DFT results

compound, system, method, remark, log10 of the upper-bound first-order rate constant (s⁻¹) in the high-pressure limit at 200 °C, log10 of the upper-bound first-order rate constant (s⁻¹) in the high-pressure limit at 300 °C, log10 of the upper-bound first-order rate constant (s⁻¹) in the high-pressure limit at 400 °C
gas-phase reaction Ni(tfac)2 → Ni(tfac) + tfac, tfac: trifluoroacetylacetonato, a collision-limit estimate on r²SCAN-D4//PBE0-D3(BJ), not checked against measurements; a ground state's spin is unsure, -22.0, -14.3, -8.9
gas-phase reaction Sn(NH2)2(NMe2)2 → Sn(NH2)(NMe2)2 + NH2, -, a collision-limit estimate on PBE0-D3(BJ), not checked against measurements, -11.8, -6.5, -2.8